DFT results

| crystal | symmetry | system | theory | E_vac − E_F [eV] |
|---|---|---|---|---|
| MgV2Ru3 | P-3m1 | (11-20) surface | r2SCAN meta-GGA | 4.57 |
| CuNi2O4 | I41/amd | (001) surface | r2SCAN meta-GGA | 5.32 |
| La5RuSn2 (010) surface | Pbam | - | r2SCAN+rVV10 | 2.93 |
| LuZrCN (110) surface | P4/mmm | - | r2SCAN meta-GGA | 3.46 |
| Ta3Sn | Pm-3n | (310) surface | r2SCAN+rVV10 | 4.21 |
| Zr2Ta3Ge4 (031) surface | Pnma | - | r2SCAN meta-GGA | 4.42 |
| CsCl-type LaTl (111) surface | - | - | r2SCAN meta-GGA | 3.35 |
| Dy3Se2 (01-18) surface | R-3m | - | r2SCAN+rVV10 | 2.86 |
| Zr5ZnSb3 (21-30) surface | P63/mcm | - | r2SCAN meta-GGA | 3.92 |
| Cu4Au5 | I4/mmm | (411) surface | r2SCAN meta-GGA | 4.92 |
| Nb2Fe3Al (11-20) surface | P63/mmc | - | r2SCAN meta-GGA | 4.18 |
| BaCuZn2 (021) surface | Cmcm | - | r2SCAN meta-GGA | 2.55 |
| Zr3Ga2 | P4/mbm | (111) surface | r2SCAN meta-GGA | 4.00 |
| C15 LaMg2 (211) surface | Fd-3m | - | r2SCAN meta-GGA | 3.30 |
| ZrNb2Al4 (301) surface | I4/mmm | - | r2SCAN meta-GGA | 3.90 |
| Hf3O (10-10) surface | R-3c | - | r2SCAN+rVV10 | 3.29 |
| ZnMoN2 | P63mc | (10-10) surface | r2SCAN meta-GGA | 4.81 |
| Sc5Ge2 (110) surface | C2/c | - | r2SCAN meta-GGA | 3.04 |
| Zr6ZnGa | Pm-3 | (201) surface | r2SCAN meta-GGA | 3.82 |
| Hf3PSe3 | I4132 | (100) surface | r2SCAN+rVV10 | 4.07 |
| Ru2P (112) surface | Pnma | - | r2SCAN meta-GGA | 4.67 |
| Ti3P-type Ta3Ge (110) surface | - | - | r2SCAN+rVV10 | 3.82 |
| LiTi3Rh4 (0001) surface | R-3m | - | r2SCAN meta-GGA | 3.53 |
| Pb2Sn2SbP2 | R-3m | (0001) surface | r2SCAN+rVV10 | 3.91 |